La8Si5As [I-4, #82] by r²SCAN => magnetic moment per atom 0.00 μ_B/atom
CuN4H12I4 [C2/m, #12] by r2SCAN+U+rVV10 => magnetic moment per atom 0.05 μ_B/atom